{"compound": "m-HfO2 (001) slab in vacuum (P21/c, 6 cation layers)", "system": "(2×1) slab cell, clean, 1 Al-for-Hf and 1 F-for-O substitutions per 53 Å² surface unit cell, dopants in the surface cation plane", "method": "r2SCAN+rVV10", "remark": "not checked against measurements; includes a lasting rearrangement of the host", "solution energy per aluminium atom from corundum and HF, releasing monoclinic HfO2 and H2O [eV per Al]": -1.778, "ΔE_vac(doped) − ΔE_vac(undoped) with ΔE_vac taken as dopant-side face minus far face [eV]": 0.60}